Simulation summary

HSE06 ΔSCF on r²SCAN+rVV10 geometries predicts that a Ge atom (bonded to 2 Cl, and to O of the surface) of intact adsorbed GeCl2 on α-cristobalite SiO₂(101) surface with 4.9 single silanol groups per nm² (at a coverage of 0.61/nm²) (remark: not checked against measurements; a 3p hole stands in for the 3d one) has a core-level Ge 3d5/2 binding-energy shift (relative to Ge bonded to 2 Cl in gaseous GeCl2) of -1.17 eV. r²SCAN ΔSCF on r²SCAN+rVV10 geometries predicts that a Ge atom (bonded to 2 H, and to 3 Cu of the surface) of intact adsorbed GeH2 on uncovered (111) face of copper (at a coverage of 1.14/nm²) (remark: not checked against measurements; a 3p hole stands in for the 3d one; at best metastable, as a reacted form is lower) has a core-level Ge 3d5/2 binding-energy shift (relative to Ge bonded to 2 H in gaseous GeH2, after adding the adsorbate-free surface's work function) of -4.15 eV, an initial-state part of the Ge 3d5/2 shift (relative to Ge bonded to 2 H in gaseous GeH2, after adding the adsorbate-free surface's work function) of 0.06 eV and a final-state (screening) part of the Ge 3d5/2 shift (relative to Ge bonded to 2 H in gaseous GeH2, after adding the adsorbate-free surface's work function) of -4.21 eV.